- cuprite (Cu$_2$O): PET-OMAD-S (machine-learned potential) incompressibility 124 GPa [measured: bulk modulus 111.96 GPa (298 K, adiabatic)]